Calculations on Se substituted for the threefold-coordinated N of a dangling bond backed by three Ga, near the Al$_2$SiO$_5$/GaN(0001) interface (1.2 Å into the GaN from its (000$\bar{1}$) nitrogen-face interface with Al$_2$SiO$_5$ (interface 2)) with hybrid DFT (HSE06) (remark: one site in one model; this method missed its lab check) yield an a$_{iso}$ (14N, atom with the most spin, q = +1) of 35.2 MHz.
With hybrid DFT (HSE06), we obtain for nitrogen on the oxygen site with added hydrogen near the interface of a-HfO$_2$ on a-InGaZn$_4$O$_7$ (2.7 Å into the a-InGaZn$_4$O$_7$ from interface 1) (remark: one site in one model; the passivant doesn't stay bonded at the defect; its depth differs with its charge; this method missed its lab check) an a$_{iso}$ (14N, atom with the most spin, q = +5) of 57.2 MHz.
With hybrid DFT (HSE06), we obtain for substitutional N on the O site near the interface of Al$_2$O$_3$ on Al$_{0.25}$Ga$_{0.75}$N(0001) (1.0 Å into amorphous Al$_2$O$_3$ from interface 1, Ga face (0001) of Al$_{0.25}$Ga$_{0.75}$N against Al$_2$O$_3$, site bonded to 2 Al + 1 Ga) (remark: one site in one model; this method missed its lab check) an a$_{iso}$ (14N, atom with the most spin, q = +4) of 56.7 MHz.
With hybrid DFT (HSE06), we obtain for Ga-on-Si substitution near the SiO$_2$/polar Al$_{0.25}$Ga$_{0.75}$N interfaces (2.3 Å inside a-SiO$_2$, from interface 1, the metal face (0001) of Al$_{0.25}$Ga$_{0.75}$N against SiO$_2$, at a 4-fold O-coordinated site) (remark: one site in one model; this method missed its lab check) an a$_{iso}$ (14N, atom with the most spin, q = 0) of 33.7 MHz.